First-principles data

| crystal | space group | case | functional | remark | result |
|---|---|---|---|---|---|
| orthorhombic CdSnSSe | Pmm2, No. 25 | - | LDA | doubtful | average Fermi velocity 6.239 10⁵ m/s |
| orthorhombic aluminum niobium telluride (AlNbTe4) | I222, No. 23 | - | rev-vdW-DF2 | - | cell volume per atom 35 A^3/atom |
| tetragonal Ag-Cu-Sn compound AgCuSn | I4mm, No. 107 | 4 GPa | r2SCAN | - | a-axis lattice constant 3.502 Å; length of lattice vector c 8.345 Å; density 9.412 g/cm3; average nearest-neighbor distance 2.735 Å; shortest center-to-vertex distance in the Sn coordination polyhedron 2.713 Å; maximum first-shell bond length around tin 2.875 Å |
| orthorhombic niobium ruthenium iridium oxide (NbRu2IrO8) | Cmm2, No. 35 | under uniaxial strain of -1% in the [001] direction | LDA | - | a-axis lattice constant 6.438 Å; b-axis length 6.564 Å; length of lattice vector c 5.987 Å; density 8.076 g/cm3; average nearest-neighbor distance 1.943 Å; shortest center-to-vertex distance in the Ru coordination polyhedron 1.908 Å |
| Mo6InS8 | R-3 | -2.25% biaxial strain in the (0001) plane | r2SCAN | doubtful | density of states N(E) averaged over approximately EF ± 0.4 eV 0.493 states/eV per atom |
| monoclinic potassium gold sulfide (KAu3S2) | C2/m, No. 12 | - | PBE0@PBE | - | calculated direct gap Eg,dir 2.881 eV |
| trigonal ordered Ga0.75Al0.25P | P3m1, No. 156 | - | LDA | - | cell volume per atom 20 A^3/atom |
| MnFePt2 | I-4m2 | - | PET-OMat-S (machine-learned potential) | not the ground state | elastic tensor component C44 150.8 GPa; Poisson's ratio from the Hill-averaged bulk and shear moduli 0.342; vL (polycrystal) 5.251 km s⁻¹; polycrystalline shear wave velocity 2.575 km s⁻¹; elastic Debye temperature θD 365.5 K |